Computed values

We ran AM05 on Co4NiPd3 (R-3m, rhombohedral) and found that its net magnetization is 1.10 μB/atom.
When Ba4SrTe5 (R-3m) is calculated with B1WC, the calculated lowest direct band-gap energy E_dir is 2.905 eV.
We ran HSE06 hybrid DFT on Ga7AlAs2Sb6 (Pm) and found that its calculated lowest direct band-gap energy E_dir is 0.432 eV.
We ran MS2 on AlAsInP (I4_1md, tetragonal) and found that its mean density of states in a window of roughly ±0.2 eV centred on E_F is 0.305 states/eV per atom.
When Sr2OTe (P4/nmm) is calculated with DD-r2SCANH, the calculated energy gap is 3.41 eV.
We ran r2SCAN+rVV10 on Mo2S6Se4Sn3 (P3m1, trigonal) and found that its calculated energy gap is 0.00 eV.
When MoTa7 (P4/mmm, tetragonal) is calculated with r2SCAN meta-GGA, the mean density of states in a window of roughly ±0.2 eV centred on E_F is 1.178 states/eV per atom.
We ran PBE0 on SrZrO3 (Pnma) (+3% biaxial strain in the (100) plane, other dimensions held) and found that its calculated energy gap is 5.77 eV.
When Al4BaPbSe4Te4 (C222, orthorhombic) is calculated with PET-MAD-S 1.6 (machine-learned potential) (remark: without LO-TO splitting), the highest phonon wavenumber at q = 0 (without LO–TO splitting) is 402 cm-1.
We ran DFT-LDA on AuBa2ScSe6 (Fm-3m, cubic) and found that its mean density of states in a window of roughly ±0.2 eV centred on E_F is 0.644 states/eV per atom.
We ran GFN1-xTB (tight binding) on In5GaP6 (P3m1) and found that its mean atomic volume is 25.8 Å³/atom.
When In2Mn3Si (Cmmm, orthorhombic) is calculated with DFT-LDA (remark: doubtful: the cells may differ in a second way, such as a distortion that only some of them made, so their differences needn't come from the stated change), the net magnetization is 1.31 μB/atom.
We ran DFT (PBEsol) on Ba2MoO6Sr (Fm-3m, cubic) and found that its ρ is 5.885 g/cm^3, its mean nearest-neighbour distance is 2.183 Å, its lattice parameter a is 8.552 Å and its average Sr-site bond length (6 nearest neighbors) is 2.362 Å.
When Bi2SbZr3 (Cmcm, orthorhombic) (uniaxial [010] strain of -3%) is calculated with HSE06 hybrid DFT, the mean atomic volume is 23.9 Å³/atom.
When Be2CdHgSe4 (I-42m, tetragonal) is calculated with PET-OMAD-S (machine-learned potential), the mean atomic volume is 22.0 Å³/atom.
When SeSn2Te (P-6m2, hexagonal) is calculated with DFT (PBEsol), the E_form is -0.29 eV/atom.